Calculated properties

When F substituting for O (site 3 of 8) in Hf2TiVO8 (space group Pm) (1 in 16) is calculated with GGA-PBEsol, the substitution energy is 0.21 eV.

When the point defect Nb_Hf in Hf1 S3 Se1 Ta1 (space group P3m1, No. 156) (sublattice concentration 1/4) is calculated with PBE+D3(BJ), the substitution energy is 1.75 eV.

When the point defect Mg_Na (site 2 of 2) in sodium cadmium sulfide Na2Cd3S4 (space group P-43m, No. 215) (sublattice concentration 1/8) is calculated with GGA-PBEsol, the substitution energy is 0.03 eV.

When the point defect Ag_Co in CaF2-type cobalt disilicide (sublattice concentration 1/8) is calculated with MS2 (remark: doubtful: it includes the strain energy of another functional's geometry), the substitution energy is 2.87 eV.

We ran PET-OMAD-S+D3(BJ) (machine-learned potential) on Cl substituting for Se (site 1 of 2) in Sn3S2Se4 (space group P-3m1) (1 in 16) (remark: doubtful: it relaxed to a cell whose proportions differ from the given one's by over 8%) and found that its substitution energy is -1.12 eV.

We ran DFT-LDA on the point defect Pb_Ta (site 1 of 2) in hafnium tantalum niobium carbide Hf2Ta3NbC6 (space group P2/m, No. 10) (sublattice concentration 1/6) (remark: doubtful: it includes the strain energy of another functional's geometry) and found that its substitution energy is 7.92 eV.

We ran PET-OMat-S (machine-learned potential) on the point defect Mo_Zr in C15 ZrZn2 (space group Fd-3m, No. 227) (sublattice concentration 1/8) and found that its substitution energy is 0.98 eV.

We ran r2SCAN meta-GGA on Al substituting for Ge in Ni4GeSi3 (space group R3) (1 in 4) and found that its substitution energy is -1.72 eV.

We ran PET-OMat-S (machine-learned potential) on the point defect Sb_Sn in titanium tin sulfide TiSn2S6 (space group P-3m1, No. 164) (sublattice concentration 1/8) (remark: doubtful: it includes the strain energy of another functional's geometry) and found that its substitution energy is 0.98 eV.

We ran MS2 on the point defect Ta_W (site 3 of 3) in ordered W0.75Mo0.25O3 (space group P4, No. 75) (sublattice concentration 1/6) (remark: doubtful: it includes the strain energy of another functional's geometry) and found that its substitution energy is -0.63 eV.

We ran GGA-PBEsol on the point defect Ta_Zr in Zr-Ga compound ZrGa3 (space group I4/mmm, No. 139) (sublattice concentration 1/9) and found that its substitution energy is 1.18 eV.

We ran DFT-LDA on the point defect Al_Si in Ge1 Mg2 O6 Si1 (space group R3, No. 146) (sublattice concentration 1/4) (remark: doubtful: it includes the strain energy of another functional's geometry) and found that its substitution energy is 2.08 eV.

We ran r2SCAN meta-GGA on the point defect Ti_Sc (site 1 of 2) in scandium lead tin oxide Sc2PbSnO6 (space group R3, No. 146) (sublattice concentration 1/6) (remark: doubtful: it includes the strain energy of another functional's geometry) and found that its substitution energy is 1.80 eV.

When the point defect O_N (site 1 of 3) in yttrium scandium nitride YSc4N5 (space group R-3m, No. 166) (sublattice concentration 1/15) is calculated with RPBE (remark: doubtful: it includes the strain energy of another functional's geometry), the substitution energy is -2.92 eV.

When the point defect Sc_Sr in strontium zinc nitride Sr2ZnN2 (space group I4/mmm, No. 139) (sublattice concentration 1/10) is calculated with GGA-PBE (remark: doubtful: it includes the strain energy of another functional's geometry), the substitution energy is -0.56 eV.

We ran GGA-PBEsol on the point defect As_Si in lithium silicide Li2Si (space group R-3m, No. 166) (sublattice concentration 1/8) and found that its substitution energy is -0.99 eV.

We ran GGA-PBEsol on the point defect Br_Te (site 2 of 2) in ordered MgS0.75Te0.25 (space group Pm, No. 6) (sublattice concentration 1/4) and found that its substitution energy is 0.45 eV.

When the point defect Ge_Si in stishovite (silicon dioxide) (sublattice concentration 1/8) is calculated with PBE+D3(BJ) (remark: doubtful: it includes the strain energy of another functional's geometry), the substitution energy is 3.78 eV.

When the point defect Bi_Pb in rocksalt lead(II) selenide (sublattice concentration 1/16) is calculated with r2SCAN+rVV10 (remark: doubtful: it includes the strain energy of another functional's geometry), the substitution energy is 1.17 eV.

We ran GGA-PBE on Sc substituting for Lu in LaLuO3 (space group P3m1) (1 in 6) and found that its substitution energy is 0.63 eV.

We ran PET-OMat-S (machine-learned potential) on the point defect Br_Te (6-fold site) in Bi2 Ge1 Te4 (space group R-3m, No. 166) (sublattice concentration 1/16) (remark: doubtful: it includes the strain energy of another functional's geometry) and found that its substitution energy is -0.51 eV.

We ran r2SCAN+SOC on a vanadium-on-Mo substitution in titanium molybdenum silicide Ti2MoSi6 (space group C222, No. 21) (sublattice concentration 1/4) (remark: doubtful: it includes the strain energy of another functional's geometry) and found that its substitution energy is 0.12 eV.

We ran PET-MAD-S 1.6 (machine-learned potential) on the point defect Hf_Ta in Ta-Mo compound TaMo (space group Pm-3m, No. 221) (sublattice concentration 1/16) and found that its substitution energy is 0.33 eV.

When the point defect Sb_Si in SrSi2-type barium disilicide (sublattice concentration 1/16) is calculated with MACE-MPA-0 (machine-learned potential), the substitution energy is -0.04 eV.

When the point defect Cu_Mg in magnesium cadmium zinc oxide MgCdZnO3 (space group P3m1, No. 156) (doped at 1 in 4, biaxially strained by -1% in the (0001) plane) is calculated with PET-OMat-S (machine-learned potential), the substitution energy is 4.74 eV.

When the point defect C_N in rocksalt hafnium mononitride (sublattice concentration 1/16) is calculated with RPBE (remark: doubtful: it includes the strain energy of another functional's geometry), the substitution energy is 0.61 eV.

When the point defect Cd_Al in scandium indium aluminum oxide ScIn2AlO6 (space group R3, No. 146) (sublattice concentration 1/4) is calculated with GGA-PBE, the substitution energy is 6.87 eV.

When Ga substituting for Si in TiGeSi (space group Fdd2) (1 in 12) is calculated with r2SCAN meta-GGA (remark: doubtful: it includes the strain energy of another functional's geometry), the substitution energy is 0.16 eV.

When the point defect Ga_Cd in cadmium mercury zinc telluride CdHg2ZnTe4 (space group I-4, No. 82) (sublattice concentration 1/4) is calculated with GGA-PBEsol, the substitution energy is 0.72 eV.

We ran DFT-LDA on Al substituting for Ge (site 1 of 8) in Ge4Si (space group Cm) (1 in 24) (remark: doubtful) and found that its substitution energy is 0.38 eV.

We ran rSCAN on Sn substituting for Al (site 1 of 2) in In4Al2As5Sb (space group P1) (1 in 4) (remark: doubtful: it includes the strain energy of another functional's geometry) and found that its substitution energy is 1.31 eV.

When S substituting for N (site 4 of 4) in Ge3Si3N8 (space group Imm2) (1 in 16) is calculated with MACE-MPA-0 (machine-learned potential), the substitution energy is 3.64 eV.